DFT results

At the r2SCAN+rVV10 level, tungsten tetrafluoride (WF4) (Immm, #71) shows a magnetic moment per atom of 0.00 μ_B/atom. According to r²SCAN, Ti2NbAl (I4/mmm, #139) has a magnetic moment per atom of 0.00 μ_B/atom. According to r²SCAN, MgHf2WC4 (R3m, #160) has a magnetic moment per atom of 0.00 μ_B/atom. At the r2SCAN+rVV10 level, CsTh2I5 (P-1) shows a magnetic moment per atom of 0.00 μ_B/atom. According to r2SCAN+rVV10, Re4As6S3 (R3m, #160) has a magnetic moment per atom of 0.00 μ_B/atom. At the r²SCAN level, Ti6Ru3ZnAl2 (I4/mmm, #139) shows a magnetic moment per atom of 0.00 μ_B/atom. At the r²SCAN level, ScInAl2O6 (P2/m) shows a magnetic moment per atom of 0.00 μ_B/atom. According to r²SCAN, Sc3GeS2 (P6322) has a magnetic moment per atom of 0.00 μ_B/atom. At the r²SCAN level, W2B3 (P-3m1, #164) shows a magnetic moment per atom of 0.00 μ_B/atom. According to r²SCAN, lanthanum copper oxyselenide (LaCuOSe) (P4/nmm, #129) has a magnetic moment per atom of 0.00 μ_B/atom. According to r2SCAN+rVV10, CsNdSe2 (P63/mmc, #194) (remark: 4f moments left out) has a magnetic moment per atom of 0.00 μ_B/atom. At the r2SCAN+rVV10 level, CsCo4Ge3 (P4/mmm, #123) shows a magnetic moment per atom of 0.00 μ_B/atom. According to HSE, Cd3ZnO4 (P-43m, #215) has a magnetic moment per atom of 0.00 μ_B/atom. At the rev-vdW-DF2 level, TaSe3 (P21/m) shows a magnetic moment per atom of 0.00 μ_B/atom. At the r²SCAN level, Sc3Hf2Sn3 (P63/mcm) shows a magnetic moment per atom of 0.00 μ_B/atom. According to r²SCAN, TcFe2Pd5 (I4/mmm) has a magnetic moment per atom of 0.00 μ_B/atom.